Simulation summary

According to PET-OMat-S (machine-learned potential), TiWO4 (space group P21/c) (-1% uniaxial deformation along [100]) has an energy relative to the unstrained cell of 0.872 meV/atom and a uniaxial stress, positive in tension of -2.015 GPa.
At the SevenNet-l3i5+D3(BJ) (machine-learned potential) level, Sc3InO6 (space group R3) shows a formation energy of -3.1 eV per atom.